Simulation summary

## alpha-aluminum oxide, pair made of a Ca dopant on an Al site and a Ge dopant on an Al site, charge 0, atom: Ca with 6 O at 2.07 to 2.33 Å, part of the defect
r2SCAN meta-GGA results
ground-state Bader charge of Ca: 1.50 e

## otherwise clean GaAs(001) with the β2(2×4) reconstruction, reaction PH3(g) + Cl* → PH2* + HCl(g) (exchange with a surface group; the molecule's H atom bonds to the surface group's Cl atom, and the rest of the molecule stays on the surface) at a surface Ga atom at the trench's edge, H* on an As next to the site, 2.55 nm² cell
r2SCAN+rVV10 results
remark: not checked against measurements; a higher saddle may lie on the way; the barrier may be largely the molecule's release from another site; the path ends above the lowest product, and the step's own rise may be far lower
ΔE‡_overall, largest rise from any state to a subsequent one, desorption step included: 2.27 eV

## Mn substituting for Mo at the coincidence interface of tetragonal MoSi2(110) with β-Si3N4(0001), one solute atom per 0.53 nm², matched at 3:1 surface cells, rotated by 29.9°, Si3N4 strained by 3.1% and 2.8%
RPBE results
remark: not checked against measurements; an idealized interface, with no sites tried inside the Si3N4
segregation energy at the most stable site, relative to a substitutional site in bulk MoSi₂ (negative = favorable segregation): -1.70 eV

## wurtzite ZnO (P63mc), Ag on Zn's site next to a vacancy of Zn, net spin 1 μB at charge -2 and 0 μB at charge -3
HSE06 hybrid DFT results
remark: the pair isn't bound at some charges; such barriers missed their lab check, and real ones can be far lower
ΔEb for electron capture, q = -2 (classical, from potential energy curves along the configuration coordinate): 0.20 eV
activation barrier for capture of an electron at charge -2, Marcus model: 0.16 eV
ΔEb for h⁺ capture (Marcus), initial charge state -3: 0.47 eV